SbAlO3 (space group P4mm) by rev-vdW-DF2 => calculated minimum direct band gap 2.031 eV
cubic STO, +1.6% strain along [111], no Poisson relaxation by rigid-ion Morse (force field) => ΔE vs. the undeformed cell 3.159 meV atom⁻¹, uniaxial stress (tension positive) 5.171 GPa